First-principles data

r²SCAN predicts that LaCu9Ag2 (R-3m) has a plasma frequency of 4.18 eV, a rms Fermi velocity of 5.13 ×10⁵ m/s, a resistivity times mean free path of 15.6 ×10⁻¹⁶ Ω m², a lowest plasma frequency of 3.94 eV, a highest plasma frequency of 4.64 eV and a resistivity times mean free path along best axis of 13.8 ×10⁻¹⁶ Ω m².
r²SCAN gives CaY2 (I4/mmm) a plasma frequency of 2.38 eV, a rms Fermi velocity of 2.91 ×10⁵ m/s, a resistivity times mean free path of 27.6 ×10⁻¹⁶ Ω m², a lowest plasma frequency of 1.68 eV, a highest plasma frequency of 2.66 eV and a resistivity times mean free path along best axis of 22.4 ×10⁻¹⁶ Ω m².
r²SCAN predicts that Zr3PdAl3Si2 (P-62m) has a plasma frequency of 2.89 eV, a rms Fermi velocity of 3.10 ×10⁵ m/s, a resistivity times mean free path of 21.9 ×10⁻¹⁶ Ω m², a lowest plasma frequency of 2.56 eV, a highest plasma frequency of 3.03 eV and a resistivity times mean free path along best axis of 21.4 ×10⁻¹⁶ Ω m².
r²SCAN predicts that CaAu2ZnGa2 (P-3m1) has a plasma frequency of 6.31 eV, a rms Fermi velocity of 9.70 ×10⁵ m/s, a resistivity times mean free path of 12.8 ×10⁻¹⁶ Ω m², a lowest plasma frequency of 3.38 eV, a highest plasma frequency of 7.35 eV and a resistivity times mean free path along best axis of 9.80 ×10⁻¹⁶ Ω m².